Calculated properties

r²SCAN+rVV10 predicts that a film of TaNi$_{3}$ (010) on MnO (100) (remark: this method failed a lab check: work of separation) has a W$_{sep}$ of 2.97 J/m^2. r²SCAN+rVV10 gives Fm-3m TaN(100) on P63/mmc BN(0001) (remark: this method failed a lab check: work of separation) a W$_{sep}$ of 0.528 J/m^2.